Computed values

Ba$_{4}$Ag$_{3}$In in Pmm2 by DFT (r2SCAN) → elastic stiffness constant C$_{44}$ 12.6 GPa, elastic stiffness constant C$_{55}$ 9.4 GPa, elastic stiffness constant C$_{66}$ 11.4 GPa
Sr$_{3}$Cu$_{2}$Si$_{4}$ in C2/m by DFT (r2SCAN) → elastic stiffness constant C$_{44}$ 49.0 GPa, elastic stiffness constant C$_{55}$ 50.6 GPa, elastic stiffness constant C$_{66}$ 45.8 GPa, elastic stiffness constant C$_{15}$ -6.6 GPa, elastic stiffness constant C$_{25}$ -8.7 GPa, elastic stiffness constant C$_{35}$ -14.4 GPa
Sr$_{2}$PtHfO$_{6}$ in P2$_{1}$/c by DFT (r2SCAN) → elastic stiffness constant C$_{46}$ -4.5 GPa
C$_{11}$H$_{8}$BrNO$_{3}$ in P-1 by r2SCAN+rVV10 → elastic stiffness constant C$_{44}$ 9.8 GPa, elastic stiffness constant C$_{55}$ 8.7 GPa, elastic stiffness constant C$_{66}$ 5.9 GPa, elastic stiffness constant C$_{14}$ 0.0 GPa, elastic stiffness constant C$_{15}$ -1.1 GPa, elastic stiffness constant C$_{16}$ -0.3 GPa
SrCaPd$_{2}$Sn$_{4}$ in Amm2 by DFT (r2SCAN) → elastic stiffness constant C$_{11}$ 93.8 GPa, elastic stiffness constant C$_{12}$ 67.5 GPa, elastic stiffness constant C$_{13}$ 30.4 GPa, elastic stiffness constant C$_{22}$ 118 GPa, elastic stiffness constant C$_{23}$ 40.1 GPa, elastic stiffness constant C$_{33}$ 72.8 GPa
SrSF in C2/m by DFT (r2SCAN) → elastic stiffness constant C$_{11}$ 98.9 GPa, elastic stiffness constant C$_{12}$ 35.3 GPa, elastic stiffness constant C$_{13}$ 33.5 GPa, elastic stiffness constant C$_{22}$ 109 GPa, elastic stiffness constant C$_{23}$ 36.3 GPa, elastic stiffness constant C$_{33}$ 64.8 GPa
Gd$_{2}$TiO$_{5}$ in Pnma by DFT (r2SCAN) → elastic stiffness constant C$_{11}$ 197 GPa, elastic stiffness constant C$_{12}$ 90.9 GPa, elastic stiffness constant C$_{13}$ 102 GPa, elastic stiffness constant C$_{22}$ 245 GPa, elastic stiffness constant C$_{23}$ 118 GPa, elastic stiffness constant C$_{33}$ 225 GPa
ordered Hf$_{0.5}$Zr$_{0.5}$In in P4/mmm by DFT (r2SCAN) → elastic stiffness constant C$_{11}$ 184 GPa, elastic stiffness constant C$_{12}$ 54.8 GPa, elastic stiffness constant C$_{13}$ 75.5 GPa, elastic stiffness constant C$_{33}$ 155 GPa, elastic stiffness constant C$_{44}$ 83.9 GPa, elastic stiffness constant C$_{66}$ 35.4 GPa
delta-GaSe by r2SCAN+rVV10 → elastic stiffness constant C$_{11}$ 104 GPa, elastic stiffness constant C$_{12}$ 27.8 GPa, elastic stiffness constant C$_{13}$ 10.0 GPa, elastic stiffness constant C$_{33}$ 33.5 GPa, elastic stiffness constant C$_{44}$ 9.1 GPa
GeVO(PO$_{4}$) in P-1 by r2SCAN+U → elastic stiffness constant C$_{24}$ 15.8 GPa, elastic stiffness constant C$_{25}$ 1.8 GPa, elastic stiffness constant C$_{26}$ -13.8 GPa, elastic stiffness constant C$_{34}$ 22.0 GPa, elastic stiffness constant C$_{35}$ 1.4 GPa, elastic stiffness constant C$_{36}$ 9.3 GPa
La$_{2}$NHTe in I-4m2 by DFT (r2SCAN) → elastic stiffness constant C$_{11}$ 142 GPa, elastic stiffness constant C$_{12}$ 27.6 GPa, elastic stiffness constant C$_{13}$ 39.6 GPa, elastic stiffness constant C$_{33}$ 104 GPa, elastic stiffness constant C$_{44}$ 26.8 GPa, elastic stiffness constant C$_{66}$ 33.3 GPa
YAu$_{3}$Al$_{3}$ in P2$_{1}$/m by DFT (r2SCAN) → elastic stiffness constant C$_{44}$ 39.8 GPa, elastic stiffness constant C$_{55}$ 41.6 GPa, elastic stiffness constant C$_{66}$ 48.8 GPa, elastic stiffness constant C$_{15}$ -12.1 GPa, elastic stiffness constant C$_{25}$ -1.7 GPa, elastic stiffness constant C$_{35}$ -6.2 GPa
dehydroxylated pyrophyllite (Al2Si4O11) in P-1 by r2SCAN+rVV10 → elastic stiffness constant C$_{24}$ 9.5 GPa, elastic stiffness constant C$_{25}$ 5.6 GPa, elastic stiffness constant C$_{26}$ -14.1 GPa, elastic stiffness constant C$_{34}$ 0.0 GPa, elastic stiffness constant C$_{35}$ 1.0 GPa, elastic stiffness constant C$_{36}$ 4.0 GPa
Nb5Se4 in I4/m by DFT (r2SCAN) → elastic stiffness constant C$_{16}$ 20.3 GPa
Gd$_{2}$Cl$_{3}$ in C2/m by r2SCAN+rVV10 → elastic stiffness constant C$_{11}$ 56.0 GPa, elastic stiffness constant C$_{12}$ 15.7 GPa, elastic stiffness constant C$_{13}$ 19.9 GPa, elastic stiffness constant C$_{22}$ 67.8 GPa, elastic stiffness constant C$_{23}$ 25.7 GPa, elastic stiffness constant C$_{33}$ 68.3 GPa
La$_{3}$Ni$_{2}$In$_{4}$ in C2/m by DFT (r2SCAN) → elastic stiffness constant C$_{46}$ 2.5 GPa